DFT results

PbBi4Te7 (space group P-3m1) by r²SCAN+rVV10 -> m* of holes parallel to the (001) plane 0.20 m_0, hole effective mass along c 1.2 m_0
As1 Ca1 Ge1 Ni2 (space group No. 107) by r2SCAN meta-GGA -> λ_dip (reflectance) 550 nm, reflectivity at the dip wavelength 37 %